bixbyite In2O3 (Ia-3), interstitial Si, charge +4
functional: PBEsol (partly with r2SCAN force constants) + T-matrix
remark: not checked against measurements; the defect's scattering is probably a little low; a charged defect's resonance can depend on the cell's size
minimum resonant phonon-scattering frequency, sharp or broad, from the phase shifts δ(ω): 2.0 THz

AlN, C substituting for N (CN), charge +5, C relaxed off the site, like an interstitial beside a vacancy
functional: PBEsol (partly with r2SCAN force constants) + T-matrix
remark: not checked against measurements; the defect's scattering is probably a little low; a charged defect's resonance can depend on the cell's size
minimum resonant phonon-scattering frequency, sharp or broad, from the phase shifts δ(ω): 4.7 THz

zinc-blende Ge0.5Si0.5, Au substituting for Ge (AuGe), ordered model, charge +1
functional: HSE06 (partly with r2SCAN force constants) + T-matrix
remark: not checked against measurements; rough, as its electronic state depends on the k-points; the real, disordered material conducts heat much less well; rough, as an atom is too loosely held to be harmonic; the force constants are rough
minimum resonant phonon-scattering frequency, sharp or broad, from the phase shifts δ(ω): 0.69 THz

cubic diamond (C), substitutional vanadium atom, neutral, 1 unpaired electron
functional: r2SCAN + T-matrix
remark: not checked against measurements; leaves out scattering by the defect's spin or reorientation; rough, as its electronic state depends on the k-points
minimum resonant phonon-scattering frequency, sharp or broad, from the phase shifts δ(ω): 5.8 THz

β-SiC, Mg substituting for C (MgC), charge +1, 1 unpaired electron, Mg relaxed off the site, like an interstitial beside a vacancy
functional: HSE06 (partly with r2SCAN force constants) + T-matrix
remark: not checked against measurements; the defect's scattering is probably a little low; a charged defect's resonance can depend on the cell's size; leaves out scattering by the defect's spin or reorientation; rough, as its electronic state depends on the k-points
minimum resonant phonon-scattering frequency, sharp or broad, from the phase shifts δ(ω): 3.7 THz

diamond cubic Si (Fd-3m), interstitial N, neutral, 1 unpaired electron
functional: r2SCAN + T-matrix
remark: not checked against measurements; leaves out scattering by the defect's spin or reorientation
minimum resonant phonon-scattering frequency, sharp or broad, from the phase shifts δ(ω): 3.4 THz

ZnInGaO4 (R3m, No. 160), B at the Zn position, ordered model, charge +1
functional: r2SCAN + T-matrix
remark: not checked against measurements; the defect's scattering is probably a little low; a charged defect's resonance can depend on the cell's size; the real, disordered material conducts heat much less well
minimum resonant phonon-scattering frequency, sharp or broad, from the phase shifts δ(ω): 2.5 THz